Formula & System & Method & Remark & Energy above the polar orthorhombic phase (Pca2_1) [meV per formula unit] \\
\hline
tetragonal (P42/nmc) Hf0.5Zr0.5O2 with Mo on 12.5% of the cation sites and compensating vacancies on 6.25% of the cation sites & stress-free, one quasi-random Zr14Hf12Mo4O64 cell & r²SCAN+rVV10 & this method missed its lab check; the tetragonal cell is distorted, and is tetragonal only on average & -27.8 \\
In-Nb co-doped m-HfO2 (P21/c), 3.12 cat% In and 3.12 cat% Nb & σ = 0, single SQS configuration, Hf30InNbO64 & r2SCAN & not checked against measurements & -58.3 \\
antipolar orthorhombic Pbca ZrO2 with an aluminum cation fraction of 12.5% and a compensating oxygen-vacancy concentration of 3.12% of O sites & σ = 0, single SQS configuration, Zr28Al4O62 & HSE06 on r²SCAN+rVV10 geometries & not checked against measurements; the polar phase is strongly distorted & 47.2 \\
Pbcn-phase HfO2 with Fe substituting 6.25% of the cations, compensated by O vacancies at 1.56% of O sites & σ = 0, single SQS configuration, Hf30Fe2O63 & HSE06 on r²SCAN+rVV10 geometries & not checked against measurements & 0.0 \\
monoclinic (P21/c) ZrO2 with Sc on 12.5% of the cation sites and Ta on 12.5% of the cation sites & stress-free, one quasi-random Zr24Sc4Ta4O64 cell & HSE06 on r²SCAN+rVV10 geometries & not checked against measurements & -62.7 \\
vanadium- and nitrogen-doped tetragonal Hf0.5Zr0.5O2 (space group P42/nmc) with V on 12.5% of the cation sites and N on 6.25% of the anion sites & σ = 0, single SQS configuration, Hf14Zr14V4O60N4 & r²SCAN+rVV10 & this method missed its lab check; the tetragonal cell is distorted, and is tetragonal only on average & 1.2 \\
t-Hf0.75Zr0.25O2 (space group P42/nmc) with uncompensated vacancies on 4.69% of the O sublattice & σ = 0, single SQS configuration, Hf24Zr8O61 & r²SCAN+rVV10 & this method missed its lab check & 54.1 \\